Simulation summary

Within r²SCAN, an O atom (bonded to 3 In and 1 Zn; 2.93 Å from the defect) at an O vacancy holding two H (charge +2; as one H on metal and a hydroxyl; the missing O was bonded to 3 In; nearest metals In at 2.0 Å, In at 2.3 Å, In at 2.7 Å, Zn at 2.8 Å and In at 3.5 Å) in amorphous indium-zinc oxide (5:1 In:Zn) (remark: such values missed their lab check; a learned potential made the glass) is found to have a ¹⁷O C_Q of 1.17 MHz and a quadrupolar asymmetry parameter ηQ of 0.25. the surface reaction CH3OH_ads → CH3O_ads + H_ads on Ir(111) with 2.9 × 10¹⁴ cm⁻² of preadsorbed CH2CHCH2 (1.03 nm² cell) was studied in RPBE//rev-vdW-DF2 (remark: the reactant is unbound in this method, so this means little), where its activation barrier relative to the adsorbed reactant equals 0.97 eV. Diffusion of interstitial bromine in Mo3Si (Pm-3n, cubic) was studied in r²SCAN + harmonic transition-state theory (remark: not checked against measurements; the small cell strains the interstitial, raising its energy; the small cell strains the saddle, raising its energy; most of the impurity would be trapped at vacancies, so a measured diffusivity would be lower), where its log₁₀ D (D in m²/s) at 100 °C equals -8.7, its log₁₀ D (D in m²/s) at 400 °C equals -7.9, its log₁₀ D (D in m²/s) at 800 °C equals -7.6, its apparent activation energy of the diffusion coefficient at 400 °C equals 0.12 eV and its common logarithm of the diffusion frequency factor D₀ in m²/s at 400 °C equals -7.0. Si–Si bond rupture in aqueous medium with F⁻ as the etching species (silicon represented by the cluster Si(SiH3)F2–SiH3) (1 further explicit water, etchant at 1 mol/L, associative path) was studied in LC-ωPBE-D3(BJ)/SMD//B3LYP-D4 (remark: this method missed its lab check; the change with temperature is unreliable; rough, as its top isn't a saddle; with so few waters the barrier may be far off), where its log₁₀(k_TST/s⁻¹) per bond (80 °C, [etchant] = 1 M) equals 0.6. Within r²SCAN, the S_O-Zr_Si complex in α-quartz SiO2 (net spin 0 μB at charge +2 and 1 μB at charge +1, in a metastable form at charge +2) (remark: it has rearranged away from the named sites; one vibration describes it poorly; from an extrapolated curve; such barriers missed their lab check, and real ones can be far lower) is found to have a classical barrier for electron capture at charge state +2 (configuration-coordinate diagram) of 1.81 eV. inward migration of atomic hydrogen at the (100) surface of tungsten (1.2 H atoms/nm², from its most stable site on the surface to that up to 2.15 Å deep, no tunneling) was studied in BEEF-vdW + harmonic transition-state theory on rescaled rev-vdW-DF2 geometries and vibrations (remark: the same calculation in rev-vdW-DF2 missed its lab check), where its log₁₀ k (T = 200 °C, k in s⁻¹) equals -6.1, its log₁₀ k (T = 300 °C, k in s⁻¹) equals -2.7 and its log₁₀ k (T = 400 °C, k in s⁻¹) equals -0.3. Within LAK on r²SCAN geometries, an O atom (bonded to 1 In and 2 Ga; 2.93 Å from the defect) at an O vacancy with one H 2.5 Å away (charge -1; as H on metal; the missing O was bonded to 1 In and 2 Zn; the metals nearest to the vacant site are Zn at 1.2 Å, In at 1.9 Å, Zn at 2.8 Å, Ga at 3.1 Å and Ga at 3.4 Å) in amorphous InGaZnO4 with a low mass density of 5.24 g cm⁻³ (remark: such values missed their lab check; a learned potential made the glass; metals trap two of the electrons, and in HSE06 such forms are almost never as stable as charge +1) is found to have a ¹⁷O C_Q of 4.41 MHz. An O atom (bonded to H and P; donating an H bond to O; O-P 1.57 Å) of intact adsorbed BuPO3H2 on hydroxylated anatase TiO2(001), with 4.7 terminal OH per nm² (coverage 0.78 per nm²) was studied in r²SCAN+rVV10 (remark: the real surface's full reconstruction is left out), where its d_O-H equals 0.99 Å, its H···O distance of the donated hydrogen bond equals 1.70 Å and its vertical position with respect to the top non-H surface atom prior to adsorption equals 1.3 Å. a bilayer of H-MoSeTe (Se-Mo-Te from the bottom) on H-MoSeTe (Te-Mo-Se from the bottom) midway between AbA BcB and AbA CaC stacking (sites lettered from the bottom, anions in capitals) was studied in r²SCAN+rVV10 (remark: not checked against measurements), where its relative stacking energy (AbA BcB set to zero) equals 18.26 meV per unit cell and its van der Waals gap (distance between facing atomic planes) equals 3.279 Å. Within r²SCAN, an O atom (of a hydroxyl; neighbours In at 2.28 Å (which has 7 O), In at 2.35 Å (6 O), In at 2.58 Å (4 O); H at 0.967 Å; 0.97 Å from the defect) at interstitial H (charge -1; as a hydroxyl; nearest metals In at 2.6 Å, In at 2.7 Å, In at 2.7 Å, In at 2.9 Å and In at 2.9 Å) in amorphous-phase In2O3 (remark: such values missed their lab check; a learned potential made the glass; metals trap two of the electrons, and in HSE06 such forms are almost never as stable as charge +1; includes a lasting rearrangement of the glass) is found to have a ¹⁷O C_Q of -6.71 MHz and a quadrupolar asymmetry parameter ηQ of 0.45. the aqueous cleavage of the Si-O bond of Si-OH at a corner of the cube Si8O12, whose other corners bear H (a cluster model of SiO2) by acid hydrolysis with H3O⁺ (3 further explicit waters, etchant at 1 mol/L, associative path) was studied in ωB97M-V/C-PCM//B3LYP-D4 (remark: this method missed its lab check; probably too high, as the hydronium must stay beside the bond), where its activation free energy at 25 °C (largest rise from the reactants or any earlier minimum) equals 93.2 kJ/mol and its log₁₀(k_TST/s⁻¹) per bond (25 °C, [etchant] = 1 M) equals -3.5. O_i point defect near the interface of a-Al2O3 on a-In3GaZn2O8 (0.3 Å into the amorphous Al2O3 from interface 1, bonded to 3 Al at charge 0, bonded to 3 Al + 1 In at charge -2) was studied in HISS (remark: one site in one model; shallow levels aren't counted; the defect moves or rebonds away from this site), where its equilibrium charge state for EF = E_VBM of a-In3GaZn2O8 equals 0.00 e and its stable charge q with the Fermi energy at the amorphous In3GaZn2O8 conduction-band edge equals -2 e. Within LAK on r²SCAN geometries, an O atom (bonded to 1 In and 3 Zn; 2.84 Å from the defect) at an O vacancy with one H 4.2 Å away (charge -1; as H on metal; the missing O was bonded to 1 In and 3 Zn; the metals nearest to the vacant site are Ga at 1.5 Å, In at 1.8 Å, Zn at 2.5 Å, Zn at 2.6 Å and Zn at 3.3 Å) in amorphous In-Ga-Zn oxide (In:Ga:Zn = 1:1:4) (remark: such values missed their lab check; a learned potential made the glass; metals trap two of the electrons, and in HSE06 such forms are almost never as stable as charge +1) is found to have a ¹⁷O C_Q of -1.58 MHz. Within PBEsol on r²SCAN geometries, Ag_Ni substitutional defect in amorphous Ni50Zr50 (mean over sites) (remark: not checked against measurements; a learned potential made the glass; only 1 site gave a value; sites were chosen for an easy hop of the host's atom) is found to have a binding energy to a neighboring Ni vacancy (positive = attractive) of -0.20 eV and an Em into a neighbouring V_Ni of 0.23 eV. Within BEEF-vdW on rev-vdW-DF2 geometries, an ordered monolayer of the phosphonic acid C11H23O3P (R-PO(OH)2 → RPO3H* + H*, R = undec-10-enyl, H* on a surface anion) on bare wurtzite ZnO(10-10) (2.98 molecules per nm², 1 per cell) (remark: this kind of calculation missed its lab check; such changes were mostly too negative) is found to have a work function shift relative to the uncoated surface, from the vacuum potential step in the absence of band bending of -0.34 eV. Within LAK on r²SCAN geometries, a Zn atom (bonded to 5 O; to 4 O without the defect; 3.71 Å from the defect) at interstitial H (charge -1; as a hydroxyl; nearest metals Zn at 2.5 Å, Zn at 2.5 Å, Zn at 2.8 Å, Zn at 2.9 Å and Ga at 3.0 Å) in amorphous gallium-zinc oxide (1:5 Ga:Zn) (remark: such values missed their lab check; a learned potential made the glass; metals trap two of the electrons, and in HSE06 such forms are almost never as stable as charge +1; includes a lasting rearrangement of the glass) is found to have an electric quadrupole interaction constant C_Q(⁶⁷Zn) of 20.4 MHz. Within HISS + one-dimensional multiphonon theory with HSE06 coupling, Ti_Ge in quartz-type GeO2 (net spin 1 μB at charge +1 and 0 μB at charge 0) (remark: the same atoms are lower as another defect; the carrier changes its orbital on the way; from an extrapolated curve; such values missed their lab check badly, and real capture can be far faster) is found to have a direct multiphonon hole capture cross-section at 300 K, charge state 0 of 7.8e-16 cm². Within r²SCAN, an O atom (bonded to 2 Ga and 1 Zn; 2.77 Å from the defect) at an O vacancy holding two H (charge 0; as two H on metals; the missing O was bonded to 2 Ga and 1 Zn; nearest metals Ga at 1.8 Å, Zn at 2.0 Å, Zn at 3.0 Å, Zn at 3.1 Å and Ga at 3.2 Å) in amorphous Ga-Zn oxide (Ga:Zn = 1:1) (remark: such values missed their lab check; a learned potential made the glass; includes a lasting rearrangement of the glass) is found to have a ¹⁷O C_Q of 4.93 MHz and a quadrupolar asymmetry parameter ηQ of 0.13. perovskite SrZrO3 with 1 Sr substituting for Zr and 1 O vacancy per 8 formula units (lowest arrangement found, stress-free, space group P1) was studied in GGA-PBEsol (remark: not checked against measurements), where its lowest zone-center optical phonon frequency of the 39-atom cell without LO-TO splitting equals 48 cm⁻¹ and its ω_max(Γ) (optical modes, 39-atom cell, no LO-TO splitting) equals 766 cm⁻¹. Within r²SCAN+rVV10, a single Mo adatom on Al(111) with 0.25 ML Si substituted into the top layer (remark: the adatom is metastable, as it's lower once it enters or rearranges the surface; the added element's arrangement is assumed) is found to have a d_min(adatom–Si) at the lowest-energy adsorption site of 2.31 Å, a had at the global-minimum site (zero at the clean surface's outermost atom) of 1.17 Å and an unsigned Hirshfeld spin moment of the adatom in its ground-state adsorption site of 0.97 μ_B. an α-In2Se3-type monolayer of In2SeTe2 (Se-In-Te-In-Te from the bottom) (the polar form is the one with its fourfold metal below, in a form with sixfold metals and the middle anion centred (AbCaB), on its own relaxed lattice) was studied in LDA (remark: not checked against measurements; rough, as the gap is nearly or fully closed; the gap closes away from the polar form, so it's sensitive to the k-mesh), where its E − E_polar equals -59.92 meV per 5-atom cell. Al(N(CH3)2)2(acac) on Al/Ru-terminated RuAl(110) (acac: acetylacetonate) was studied in r²SCAN+rVV10//rev-vdW-DF2 (remark: the same calculation in rev-vdW-DF2 missed its lab check on binding energies; the slab's lower magnetic state isn't used), where its Gibbs free energy change on adsorption (harmonic) at 200 °C and 10 Pa equals -1.56 eV, its Gibbs free energy change on adsorption (harmonic) at 300 °C and 10 Pa equals -1.19 eV and its Gibbs free energy change on adsorption (harmonic) at 400 °C and 10 Pa equals -0.81 eV. Within r²SCAN, an O vacancy with added H and F near the interface of HfO2/SiO2 on Si0.75Ge0.25(001) strained to Si (0.1 Å into the amorphous SiO2 from interface 1, the upper (001) face of Si0.75Ge0.25 against SiO2) (remark: one site in one model; this method missed its lab check) is found to have a Si-H bond distance, charge state 0 of 1.487 Å, a harmonic Si–H stretching wavenumber in charge state 0 of 2157 cm⁻¹, an anharmonic Si–H stretching frequency, charge state 0 of 2075 cm⁻¹, a Si-D stretch frequency in the harmonic approximation, charge state 0 of 1552 cm⁻¹ and an anharmonic fundamental Si–²H stretch wavenumber, charge state 0 of 1509 cm⁻¹. Within harmonic transition-state theory on RPBE//rev-vdW-DF2, the reaction Mo(CH2CHCH2)Cp(CO)2* → MoCp(CO)2* + CH2CHCH2* on Mo(321) precovered with 1.8 (Cp) per nm² (1.67 nm² cell) (remark: an adsorbate's ring lies on the surface, and has nearly left its metal; it may split as it lands; the barrier may be far too high, as the path may not begin at the reactant's lowest pose; DFT didn't follow the whole path; may be too fast, as any rise to the separated fragments isn't counted) is found to have a log10(kf/s⁻¹) at 200 °C of 8.6, a log10(kf/s⁻¹) at 300 °C of 9.6 and a log10(kf/s⁻¹) at 400 °C of 10.3. gaseous La(NH2)(NEtMe)2 (name: amidobis(ethylmethylamido)lanthanum) was studied in G0W0@ωB97X-D3(BJ)//ωB97X-D3(BJ) (remark: not checked against measurements), where its ionization energy of occupied level 19, counted from the highest, degenerate levels grouped equals 23.2 eV, its ionization energy of occupied level 20, counted from the highest, degenerate levels grouped equals 23.7 eV, its ionization energy of occupied level 21, counted from the highest, degenerate levels grouped equals 24.2 eV, its ionization energy of occupied level 22, counted from the highest, degenerate levels grouped equals 24.6 eV, its ionization energy of occupied level 23, counted from the highest, degenerate levels grouped equals 25.3 eV and its ionization energy of occupied level 24, counted from the highest, degenerate levels grouped equals 26.8 eV. An O atom (neighbours Zn at 1.94 Å (which has 4 O), Zn at 1.96 Å (4 O), Zn at 1.99 Å (4 O), Zn at 2.00 Å (4 O)) in amorphous In-Ga-Zn oxide (In:Ga:Zn = 5:1:6) (defect-free, quenched sample 6, 1 eV broadening, energy scale calibrated to ZnO's measured peak) was studied in LAK with a full core hole on r²SCAN geometries (remark: such values missed their lab check; a learned potential made the glass), where its O K-edge absorption onset at a cross section of 0.25 Mb equals 532.13 eV, its O K-edge XAS centroid (528–548 eV) equals 538.45 eV, its energy of the 1st of 3 peaks in the oxygen K-edge X-ray absorption spectrum equals 534.9 eV, its energy of the 2nd of 3 maxima in the oxygen K-edge X-ray absorption spectrum equals 537.3 eV and its E_peak (O K-edge absorption, peak 3 of 3) equals 541.5 eV. An O atom (bonded to 3 Ga; 1.75 Å from the defect) at interstitial H (charge -1; as a hydroxyl; nearest metals Ga at 2.2 Å, Ga at 2.3 Å, Ga at 2.3 Å, Ga at 2.6 Å and Ga at 2.7 Å) in amorphous indium-gallium oxide (1:5 In:Ga) was studied in r²SCAN (remark: not checked against measurements; a learned potential made the glass; metals trap two of the electrons, and in HSE06 such forms are almost never as stable as charge +1; includes a lasting rearrangement of the glass; without the cell's charged background, about 0.2 eV higher per unit of positive charge; with the core hole its sign may differ), where its initial-state O 1s core-level binding energy shift relative to the O average in the defect-free film equals -0.50 eV and its initial-state ΔBE(O 1s) vs. the same atom without the defect equals -0.34 eV. Within r²SCAN, an O atom (bonded to 1 In, 1 Ga and 2 Zn; 3.74 Å from the defect) at an O vacancy (charge 0; the missing O was bonded to 1 In and 2 Zn; nearest metals Zn at 1.6 Å, In at 1.6 Å, Zn at 1.9 Å, Ga at 3.4 Å and Ga at 3.6 Å) in amorphous 1:2:1 indium-gallium-zinc oxide (remark: such values missed their lab check; a learned potential made the glass) is found to have a ¹⁷O C_Q of 1.01 MHz and a quadrupolar asymmetry parameter ηQ of 0.45. Within r²SCAN+rVV10, a shorted FeCAP made of (001)-oriented Pca21 Hf0.5Zr0.5O2 and W(110) electrodes (8 cation planes thick, ordered alloy, bcc W strained to fit the film, abrupt single-domain model, polarization counted from cubic fluorite, with Ru in place of the metal of the electrode's first plane at its top interface, polarized toward the top interface, at the interface that the polarization points toward) (remark: not checked against measurements; an electrode reconstructed) is found to have a height of the first electrode layer above the film's outermost cations of 2.45 Å, a buckling of the interfacial electrode plane of 0.25 Å, a Q_Bader/A of the electrode's nearer half of -1.43 e/nm², an average Bader charge of the film's outermost O atoms of -1.24 e and a greatest out-of-plane protrusion of the film's O atoms past its interfacial cation layer of 0.70 Å. CH2C(CH2)NH* → CH2C(CH2)N* + H*, Al/Cu-terminated η2-CuAl(001), axes b < c < a was studied in optB88-vdW//rev-vdW-DF2 (remark: the same calculation in rev-vdW-DF2 missed its lab check), where its activation barrier relative to the adsorbed reactant equals 1.69 eV. The Ba_Hf-Ta_Hf complex in m-HfO2 (net spin 1 μB at charge -2 and 2 μB at charge -3) was studied in HSE (remark: the spin is unsure; the pair isn't bound at some charges; such values missed their lab check), where its reorganisation energy λ for q = -2, starting at the q = -3 equilibrium geometry equals 0.82 eV, its Huang–Rhys factor for lattice relaxation after the charge-state change -3 → -2, evaluated in charge state -2 equals 18, its effective phonon energy ħΩ in charge state -2, along the -2/-3 configuration coordinate equals 37 meV and its effective phonon energy ħΩ in charge state -3, along the -2/-3 configuration coordinate equals 35 meV. B on Al's site next to interstitial H in wurtzite AlN (P63mc) (charge 0, spin 1/2, about Cs symmetry, nucleus: Al with 4 N at 1.89 to 1.96 Å, 3.28 Å from the atom with the most spin) was studied in PBEsol on HSE06 geometries (remark: this charge is never the stable one; the isotropic part lacks core polarization), where its ²⁷Al isotropic hyperfine coupling constant equals 77.4 MHz and its ²⁷Al dipolar hyperfine coupling b (A∥ = a_iso + 2b) equals 3.14 MHz.